Simulation summary

r2SCAN meta-GGA gives CsBaFeO$_{3}$ (space group Cmce) a total magnetic moment per atom of 0.0 μB per atom. DFT (PBE) gives HfNbTi$_{2}$O$_{8}$ (space group Pmmm) (-1% equibiaxial strain in (100)) an a of 3.099 angstrom, a b lattice parameter of 6.611 angstrom, a lattice constant c of 6.710 angstrom, a mass per unit volume of 5.981 g/cm3, an average nearest-neighbor distance of 2.006 angstrom and a minimum first-shell distance around Hf of 2.051 angstrom. DFT (PBEsol) predicts that Rb$_{2}$PdC$_{2}$ (space group P$\bar{3}$m1) has a stiffness matrix element C33 of 253.0 GPa, a stiffness matrix element C44 of 4.97 GPa and a Poisson's ratio (Voigt–Reuss–Hill average) of 0.314. DFT (PBEsol) gives D03 triiron aluminide a total magnetic moment per atom of 1.5 μB per atom. When it is measured, the saturation moment per atom is 1.3 μB. DFT-LDA predicts that TaW$_{3}$ (space group Cmmm) has a V/N of 16 A^3/atom. DFT (PBE) predicts that a two-dimensional crystal of lead(II) chloride (PbCl$_{2}$) (uniaxial strain of -0.5% parallel to the shortest primitive vector) has an E$_{vac}$ − E$_{VBM}$ of 7.5 eV. DFT (PBE) predicts that YGaN$_{2}$ (space group I4$_{1}$/amd) (keeping the YScN$_{2}$ lattice) has a theoretical E$_{gap}$ of 0.9 eV. DFT (PBE) predicts that Sc2InGaO6 (space group R3) (R3 order with 54% unlike pairs) has an a of 5.330 angstrom, a lattice constant c of 14.38 angstrom, a mass per unit volume of 5.216 g/cm3 and an average nearest-neighbor distance of 2.038 angstrom.